Calculations on a slab cut parallel to the (101̄0) plane of Sr₂LaAg₆ (thickness ≈ 14 Å, indexed as {11-20} in the underlying hexagonal cell, Au substituted for the outermost Ag) with vdW-DF3-opt1 (remark: doubtful) yield a density of states within about 0.2 eV of the Fermi level of 0.494 states/eV per atom.
With PBEsol, we obtain for the (10-10) surface of LaNi3Si2 (space group P63/mmc) (3.4 Å film) a density of states within about 0.2 eV of the Fermi level of 1.030 states/eV per atom.
Calculations on TaNiB (space group Cmcm) with WC yield a density of states within about 0.2 eV of the Fermi level of 0.341 states/eV per atom.
Calculations on the (110) surface of Ca2AuGa (space group P4/mmm) (7.6 Å film) with r2SCAN yield a density of states within about 0.2 eV of the Fermi level of 0.725 states/eV per atom.